Crystal & Method & Remark & Work of separation [J/m^2] \\
\hline
the Σ9 (5 5 11)/(1 1 13)[1-10] asymmetric tilt grain boundary in fcc Ir & PBEsol & not checked against measurements & 5.14 \\
the Σ37 (750)[001] symmetric tilt grain boundary in fcc Al & PBEsol & not checked against measurements & 1.91 \\
the Σ3 (11-1)/(-1-15)[1-10] asymmetric tilt grain boundary in bcc W & PBEsol & not checked against measurements & 6.70 \\
Σ3 (22$\bar{1}$)/(001) [1$\bar{1}$0] asymmetric tilt GB in bcc Mo & RPBE & not checked against measurements & 4.63 \\